Computed values

Task: estimate the DFT-PBEsol result for monoclinic Bi4P3Se [Pm].
Answer: density of states within about 0.4 eV of the Fermi level 0.379 states/eV per atom

Q: What does DFT-HSE06 give for the (010) orthorhombic InMoO4 surface [Cmmm] (6.8 Å film)?
A: The magnetic moment is 0.2 μB/atom.